Calculated properties

* hexagonal Zr₃GeN₂ (P6₃/mmc), Hf_Zr (3-fold site), site fraction 1/18: HSE06 hybrid DFT average DOS within approximately ±0.4 eV of the Fermi level 0.280 states/eV per atom
* Al7N2As5 (Cm), Cd substituting for Al (site 4 of 4), 1 in 14: HSE06 hybrid DFT (remark: doubtful: it includes the strain energy of another functional's geometry) energy of substitution 1.91 eV
* tetragonal BaMgAg (I4/mmm), neutral Va_Mg, 30-atom supercell, elemental reference states: DFT (PBEsol) E_form 1.00 eV
* monoclinic Sr₂Ag₂Ga (C2/c), (100) surface plane, 20.0 Å thick film: HSE06 hybrid DFT average DOS within approximately ±0.2 eV of the Fermi level 0.473 states/eV per atom
* Hf5Zn (Cmmm): PET-OMat-S (machine-learned potential) mean atomic volume 21.0 Å^3/atom
* Mn3Sn (P63/mmc), (0001) surface, 4.2 Å film: DFT-LDA (remark: doubtful: it includes the strain energy of another functional's geometry) surface energy per unit area 2.24 J/m^2
* rhombohedral Ta₂VC₂ (R3̄m), (112̄0) surface plane, 4.6 Å thick film: r2SCAN+SOC (remark: doubtful: it includes the strain energy of another functional's geometry) surface energy per unit area 3.53 J/m^2
* tetragonal Ca₂AuGa (P4/mmm): PET-OMat-S (machine-learned potential) mean atomic volume 24.5 Å^3/atom
* ordered In₀.₂₅Ga₀.₇₅Se₀.₇₅S₀.₂₅, 2D sheet: HISS calculated largest spacing between adjacent energy levels near the Fermi level 3.009 eV, calculated electronic gap between occupied and empty levels 3.009 eV
* trigonal ordered In₀.₂₅Al₀.₇₅P₀.₂₅As₀.₇₅ (P3m1), (112̄0) surface plane, 10.1 Å thick film: DFT (PBEsol) electron affinity χ 4.00 eV
* La3Co3Sb (P63/m): HSE06 hybrid DFT (remark: doubtful: it includes the strain energy of another functional's geometry) formation energy per atom -0.37 eV per atom
* Ba₂LaAg₆, film, in (101̄0) orientation,, thickness ≈ 7 Å, indexed as {11-20} in the underlying hexagonal cell: r2SCAN meta-GGA calculated E_gap 0.00 eV
* Cu3Al (P63/mmc), neutral Al-on-Cu antisite, 24-atom cell, Al-rich: DFT-LDA (remark: doubtful: it includes the strain energy of another functional's geometry) E_form -0.55 eV
* orthorhombic HfSiC₂ (Pmc2₁), (010) surface plane, 18.6 Å thick film: PET-OMat-S (machine-learned potential) surface energy per unit area 1.86 J/m^2
* orthorhombic In₄Au₈Bi₃Sb (Fmm2): DFT (PBEsol) average DOS within approximately ±0.4 eV of the Fermi level 0.389 states/eV per atom, formation energy referenced to the Pmma phases of InAu₂Bi and InAu₂Sb -1.442 meV/atom
* NiAs-type ScTe, Sn_Sc, site fraction 1/24: r2SCAN+rVV10 energy of substitution 3.14 eV
* monoclinic Ta₆MoC₇ (C2/m), Sc_Ta (site 1 of 3), site fraction 1/18: r2SCAN+SOC average DOS within approximately ±0.4 eV of the Fermi level 0.319 states/eV per atom
* ZrMnGe, film, in (001) orientation,, ~14 Å thick, indexed on the ordered crystal's axes, outermost Zr replaced by Ta: DFT (PBEsol) E_vac − E_F 3.80 eV
* orthorhombic Au₃Bi₃In₂ (Pmmm): HISS (remark: doubtful: it relaxed to a cell whose proportions differ from the given one's by over 8%) mean atomic volume 24.2 Å^3/atom
* orthorhombic Al₂NP (Pmn2₁), neutral Oᵢ, 32-atom supercell, elemental reference states: r2SCAN meta-GGA E_form -2.64 eV
* W2RuSe4 (P-1), (100) surface, 13.1 Å film: vdW-DF2 (remark: doubtful: it includes the strain energy of another functional's geometry) surface energy per unit area 0.31 J/m^2
* Na5CuAs2 (C2/m): M06-HF median of the optical transition energies 8.106 eV
* Ti₆Bi₂P, film, in (101̄0) orientation,, ~12 Å thick, indexed on the ordered crystal's axes, outermost Ti replaced by Ta: DFT-LDA calculated E_gap 0.00 eV
* ScNiAlO4 (Imma), neutral O vacancy (2-fold site), 28-atom cell, from the pure elements: HSE06 hybrid DFT (remark: not the ground state; doubtful: it includes the strain energy of another functional's geometry) E_form 5.88 eV
* orthorhombic CuInSiO₄ (Imma), Al_Si, site fraction 1/6: r2SCAN+D3(BJ) calculated largest spacing between adjacent energy levels near the Fermi level 0.296 eV, calculated electronic gap between occupied and empty levels 0.000 eV
* ScMn3Ni8 (P3m1): r2SCAN meta-GGA average DOS within approximately ±0.4 eV of the Fermi level 0.785 states/eV per atom, spin polarization ratio near the Fermi energy -50.04 %, largest atomic spin magnetic moment 4.017 Bohr magnetons
* rhombohedral NiRhF₆ (R3̄), Pt_Ni, site fraction 1/4: DFT (PBEsol) average DOS within approximately ±0.4 eV of the Fermi level 0.604 states/eV per atom, spin polarization ratio near the Fermi energy -26.89 %, net spin magnetic moment per cell 7.912 Bohr magnetons, largest atomic spin magnetic moment 1.722 Bohr magnetons
* tetragonal LaPdZnGe₂ (I4̄m2), neutral La_Pd, 25-atom supercell: DFT (PBEsol) (remark: doubtful: the average over energy may be far from the value at the Fermi level itself, and can even change the other way) average DOS within approximately ±0.4 eV of the Fermi level 0.354 states/eV per atom
* tetragonal PdCuAl₂ (P4/mmm), Pt_Cu, site fraction 1/8: HSE06 hybrid DFT (remark: doubtful: it includes the strain energy of another functional's geometry) energy of substitution -1.92 eV
* Ti4VC2N3 (R3m), S substituting for N (site 3 of 3), 1 in 12: SOGGA11 average DOS within approximately ±0.4 eV of the Fermi level 0.395 states/eV per atom
* SbGaSe₂Te, 2D sheet: HSE06 hybrid DFT calculated largest spacing between adjacent energy levels near the Fermi level 1.177 eV, calculated electronic gap between occupied and empty levels 1.177 eV
* monoclinic Ru₅PdGa₅Pb (C2), dopants close together: HSE06 hybrid DFT average DOS within approximately ±0.4 eV of the Fermi level 0.265 states/eV per atom